Computed values

clean Pt(111) surface, C atom (bonded to H, N and C, and to Pt of the surface; one of 2 alike) of intact adsorbed pyridine, coverage = 0.94/nm2 | PBEsol ΔSCF on r2SCAN+rVV10 geometries (remark: not checked against measurements) | core-level C 1s binding-energy shift (relative to C bonded to H, N and C in gaseous pyridine, after adding the adsorbate-free surface's work function) -0.57 eV
H_i defect in amorphous In-Zn oxide, cation ratio In:Zn = 1:2, structure 7, 156 atoms per cell | DD-PBE0 (remark: a learned potential made the glass; the activation energy is too high, to judge by measurements; corrected for the glass's own relaxation) | long-range migration barrier from the deepest site (charge +1) 1.00 eV
c-boron nitride, sulfur–carbon complex (S$_{N}$–C$_{N}$), charge +1, spin 1/2, about Cs symmetry, nucleus: S with 4 B at 1.79 to 1.81 Å, part of the defect, 2.5 Å from the atom with the most spin | PBEsol on HSE06 geometries (remark: the isotropic part lacks core polarization) | isotropic ³³S hyperfine coupling a 20.7 MHz | axial ³³S hyperfine coupling b (A∥ = a + 2b) 10.9 MHz
amorphous In-Zn oxide (In:Zn = 5:1), O atom (of those within 4 Å) whose 1s level changes most at interstitial H (charge -1) | LAK on r2SCAN geometries (remark: such values missed their lab check; a learned potential made the glass; some sites aren't minima in HSE06; some sites include a lasting rearrangement of the glass; most sites probably have a lower form) | size of the quadrupole coupling C_Q of ¹⁷O (mean over 30 sites) 3.13 MHz | size of the quadrupole coupling C_Q of ¹⁷O (lowest of 30 sites) 1.46 MHz | size of the quadrupole coupling C_Q of ¹⁷O (highest of 30 sites) 5.48 MHz | scatter (1σ) of the size of the quadrupole coupling C_Q of ¹⁷O (over 30 sites) 1.19 MHz | size of the quadrupole coupling C_Q of ¹⁷O (mean over the 11 sites where it's bonded to 3 In) 3.98 MHz | size of the quadrupole coupling C_Q of ¹⁷O (mean over the 9 sites where it's bonded to 3 In and 1 Zn) 2.48 MHz
cubic scandium oxide [No. 206], hydrogen–vacancy complex (H$_{i}$–V$_{O}$), charge 0, C1 symmetry, local vibrational mode: the 2nd highest of 2 | r²SCAN (remark: the H fills the vacancy) | harmonic wavenumber 997 cm-1 | harmonic wavenumber (D in place of the defect's H) 726 cm-1
vapor-phase oxidative addition (OA) step Ru(CH$_{2}$CHCH$_{2}$)$_{2}$ + Si$_{2}$H$_{6}$ → Ru(CH$_{2}$CHCH$_{2}$)$_{2}$(SiH$_{3}$)$_{2}$ | transition-state theory with Eckart tunneling on r2SCAN-D4//ωB97X-D3(BJ) (remark: the same calculation in ωB97M-V missed its lab check on rates; in ωB97M-V at 300 °C it's limited by collisions, so only an upper bound; overstated, as the saddle lies below the reactants; may be far slower at low pressure) | log10 of the rate constant in cm³ molecule⁻¹ s⁻¹ (100 °C, high-pressure limit) -9.5 | log10 of the rate constant in cm³ molecule⁻¹ s⁻¹ (200 °C, high-pressure limit) -9.4 | log10 of the rate constant in cm³ molecule⁻¹ s⁻¹ (300 °C, high-pressure limit) -9.4 | log10 of the rate constant in cm³ molecule⁻¹ s⁻¹ (400 °C, high-pressure limit) -9.4
4H-silicon carbide, silicon-site vanadium adjacent to carbon-site phosphorus, 4H polytype, charge +1, spin 1/2, on the quasi-cubic site of C and the quasi-cubic site of Si, about Cs symmetry, nucleus: C with 3 Si at 1.87 to 1.91 Å and 1 V at 1.89 Å, 1.89 Å from the atom with the most spin | PBEsol on HSE06 geometries | isotropic ¹³C hyperfine coupling a -11.6 MHz | axial ¹³C hyperfine coupling b (A∥ = a + 2b) -1.29 MHz | net spin on the atom (in its Voronoi cell) -0.025 electrons
A-lanthanum oxide, vacancy–nitrogen complex (V$_{La}$–N$_{O}$), charge +4, at a 4-fold site of O, C1 symmetry, local vibrational mode: the 4th highest of 6 | r²SCAN (remark: its lab check passed, but had no case like this) | isotope shift of the harmonic wavenumber (¹⁵N in place of ¹⁴N at the defect's N) -20.7 cm-1
H_i defect in amorphous In-Ta oxide, cation ratio In:Ta = 5:1, charge state q = -1, hydroxyl with r(O–In) = 2.23, 2.33, 2.35 Å and r(H···O) = 1.69 Å to the next O | r²SCAN (remark: a learned potential made the glass; this method's wavenumbers just missed their lab check) | harmonic O-H stretch wavenumber 3132 cm-1 | O-H bond length 0.995 Å | Bader charge of H 0.61 e
vacuum-separated Hf$_{0.5}$Zr$_{0.5}$O$_{2}$ (111) slab containing 5 cation planes and constructed from the nonpolar orthorhombic structure (space group Pbcn), bare slab biaxially strained by -1.5%, Hf and Zr on alternating cation planes, indices based on a 4.9 × 5.7 × 5.2 Å unit cell | one-shot HSE06 on r2SCAN+rVV10 orbitals and geometries (remark: not checked against measurements; it may have no barrier to the lower form; only metastable; the k-mesh can miss a band edge) | ionisation energy (polarization's positive face) 7.98 eV | ionisation energy (polarization's negative face) 7.86 eV | electron affinity (polarization's positive face) 2.66 eV | electron affinity (polarization's negative face) 2.55 eV | computed band gap (counting any surface states) 5.31 eV
Si(100)-(2×1), with one F on each dimer atom, Si atom (in H2ISi; bonded to 2 H and I, and to F of the surface) of reacted SiH2I2 (split into FH2ISi (with F from the slab, with no bond to the surface) and I (on Si)), coverage 0.85 per nm² | r2SCAN ΔSCF on r2SCAN+rVV10 geometries (remark: not checked against measurements; other products may be lower) | core-level Si 2p3/2 binding-energy shift (relative to Si bonded to 2 H and 2 I in gaseous SiH2I2) -0.09 eV | initial-state part of the Si 2p3/2 shift (relative to Si bonded to 2 H and 2 I in gaseous SiH2I2) 0.61 eV | final-state (screening) part of the Si 2p3/2 shift (relative to Si bonded to 2 H and 2 I in gaseous SiH2I2) -0.70 eV
Si–Si bond cleavage by water in the Si cluster model Si(SiH$_{3}$)F$_{2}$-SiH$_{3}$ in the aqueous phase, neat H₂O, associative path, 6 added explicit H₂O | ωB97M-V/C-PCM//B3LYP-D4 (remark: this method missed its lab check; the change with temperature is unreliable) | log10 of the Eyring rate per bond in s⁻¹ (80 °C, in pure water) -0.3 | log10 of the Eyring rate per bond in s⁻¹ (160 °C, in pure water) 0.4
gas-phase silylation reaction Ta(N(CH$_{3}$)$_{2}$)5 + SiH$_{2}$Cl$_{2}$ → Ta(N(CH$_{3}$)$_{2}$)4(SiHCl$_{2}$) + HN(CH$_{3}$)$_{2}$ | ωB97X-D3(BJ) | transition-state entropy at 298 K and 1 bar (relative to the separated reactants, singlet path, step 2 of 2) -203.7 J/(mol K) | zero-point contribution to the transition-state enthalpy (relative to the separated reactants, singlet path, step 2 of 2) 20.0 kJ/mol
dissociation of adsorbed H$_{2}$ into 2 adsorbed H on Al/Co-terminated CoAl(110) precovered with N(CH$_{3}$)$_{2}$ at 3.3 per nm², 0.91 nm² of surface per periodic cell | harmonic transition-state theory on r2SCAN+rVV10//rev-vdW-DF2 (remark: the same calculation in rev-vdW-DF2 missed its lab check on clean surfaces' barriers; the saddle is mainly another motion than the bond's breaking; the slab's lower magnetic state isn't used) | log10 of the forward rate constant in s⁻¹ (200 °C) 11.5 | log10 of the forward rate constant in s⁻¹ (300 °C) 11.6 | log10 of the forward rate constant in s⁻¹ (400 °C) 11.6 | log10 of the backward rate constant in s⁻¹ (300 °C, per site at unit coverages) -1.4 | log10 of the reaction probability per collision from the gas (300 °C, if the layer doesn't block it) -0.7
clean monoclinic ZrO$_{2}$(-111) surface, surface Zr atom (bonded to 6 O, and to N of the adsorbate; 0.9 Å below the adsorbate-free surface's top heavy atom; one of 2 alike) beside intact adsorbed Sn(NMe2)4, coverage = 0.75/nm2 | r2SCAN ΔSCF on r2SCAN+rVV10 geometries (remark: its lab check passed, but had no case like this; less sure for a transition metal in a compound) | initial-state part of the Zr 3d5/2 shift (relative to the substrate's own line) -0.25 eV
clean (0001) surface of β-Si$_{3}$N$_{4}$, Al atom (bonded to 3 N of the surface) of reacted AlEt3 (split into Al (on N) and 3 × C2H5 (on Si)), coverage = 0.67/nm2 | r2SCAN ΔSCF on r2SCAN+rVV10 geometries (remark: not checked against measurements; the surface is metastable, as it has a lower form; other products may be lower) | core-level Al 2p3/2 binding-energy shift (relative to Al bonded to 3 C in gaseous AlEt3) 1.38 eV | initial-state part of the Al 2p3/2 shift (relative to Al bonded to 3 C in gaseous AlEt3) 2.89 eV | final-state (screening) part of the Al 2p3/2 shift (relative to Al bonded to 3 C in gaseous AlEt3) -1.51 eV